Crystal; Theory; Remark; Segregation energy referenced to the identical defect in bulk TiN (negative values favor segregation) [eV]
diffusion of the N self-interstitial along the Σ5 (210)[001] symmetric tilt grain boundary in rock-salt TiN; r2SCAN meta-GGA; not checked against measurements; -4.13